Computed values

formula; symmetry; system; functional; remark; result
BaPo; Fm-3m; (110) surface, 12.5 Å film; hybrid DFT (HSE06); -; calculated minimum direct band gap 1.733 eV
Nb3Mo2CrC6; C2/m, No. 12; -; hybrid DFT (HSE06); -; "electronic density of states near the Fermi level (within about 0.4 eV) 0.346 states/eV per atom; near-E_F spin polarization 0.83 %; largest on-site spin moment 2.308 μ_B"
HfSn2S6; P-31m; sheet, 3 layers; HSE06+D3; -; E_vac − E_CBM 5.58 eV
GeO; -; Al_Ge defect in a sheet, dopant: Al, 12.5%; DFT (r2SCAN); -; "total magnetic moment per cell 1 μ_B; largest on-site spin moment 0.096 μ_B"
HfZrTa4; F-43m, No. 216; neutral Hf_Zr defect, 24-atom supercell; DFT (r2SCAN); -; "mean outward relaxation of the nearest neighbours around the defect -0.022 Å; largest host-atom relaxation distance 0.029 Å"
CaY2ZrAs4; P2/m, No. 10; Ba_Ca defect, site fraction 1/4; HISS; -; electronic density of states near the Fermi level (within about 0.4 eV) 0.087 states/eV per atom
Rb2Pt3S4(110) surface; Fmmm, No. 69; slab thickness = 5.5 Å; DFT-PBEsol; -; γ_surf 0.83 J m-2
Mn2Pd3Au6; C2/m; -; PBEsol+SOC; -; net magnetic moment μ 0.77 μB/atom
LaTa2Ru3(110) surface; P4/mmm, No. 123; slab thickness = 6.6 Å; HSEsol+SOC; -; electron work function 3.91 eV
Sc4HfTiO10; Amm2, No. 38; -; DFT (r2SCAN); -; formation enthalpy -3.79 eV/atom
YNiAl4Ge2; R-3m, No. 166; -; DFT-PBEsol; -; average volume per atom 18.2 Å³/atom
LiMgInO3; Imm2, No. 44; -; DFT-PBEsol; -; bulk modulus 133 GPa
Pb3CdS2Se2; R-3m; (11-20) surface, 8.3 Å film; hybrid DFT (HSE06); -; "mean NN distance 2.699 Å; film thickness (nucleus to nucleus) 6.643 Å; separation of the closest pair of atoms 2.527 Å"
TaAgS2(10-10) surface; P63/mmc, No. 194; slab thickness = 11.4 Å; hybrid DFT (HSE06); doubtful: the k-mesh, or the interpolation on it, may be too coarse; electron work function 4.37 eV
MgC2; -; (110)-oriented film, about 14 Å thick, with silicon in place of the outermost carbon; DFT-PBEsol; -; E_vac − E_VBM 5.39 eV
MgMo4Ir5; P4/mmm, No. 123; neutral Va_Mo defect (site 2 of 2), 40-atom host supercell, chemical potentials taken from the elemental phases; PET-OMat-S (machine-learned potential); -; E_f 2.77 eV